First-principles data

ZrIrAuIn [F-43m] / SCAN / electronic density of states near the Fermi level (within about 0.2 eV): 0.559 states/eV per atom / mean magnitude of the group velocity on the Fermi surface: 5.357 10⁵ m/s
V3Cu [Cmmm] / rSCAN / electronic density of states near the Fermi level (within about 0.2 eV): 0.894 states/eV per atom / mean magnitude of the group velocity on the Fermi surface: 3.373 10⁵ m/s